{"formula": "[Cu(HSO4)(H2O)3](aq)", "case": "distorted seesaw, singlet, ligand bound by 1 sulfuryl O, protonated at sulfuryl O; ligand, in any protonation state: sulfate", "xc": "ωB97M-V/SMD//B3LYP-D4 with no outer waters", "Wiberg bond order from Cu to the ligand's sulfuryl O": 0.07, "min. Cu–O(aqua) Wiberg bond order (WBO)": 0.05, "largest Cu–O(water) Wiberg bond index": 0.17}
{"formula": "[Cu(SO4)(H2O)5](aq)", "case": "octahedral, doublet, ligand bound by 1 sulfuryl O; ligand, in any protonation state: sulfate", "xc": "ωB97M-V/SMD//B3LYP-D4 with no outer waters", "Wiberg bond order from Cu to the ligand's sulfuryl O": 0.24, "min. Cu–O(aqua) Wiberg bond order (WBO)": 0.07, "largest Cu–O(water) Wiberg bond index": 0.18}